First-principles data

According to r2SCAN+rVV10+SOC, PbSn2ZnSe2S2 [Cm] has a PbSn$_{2}$ZnS$_{4}$–PbSn$_{2}$ZnSe$_{4}$ mixing energy (Cm endmembers as reference) of 6.679 meV atom⁻¹.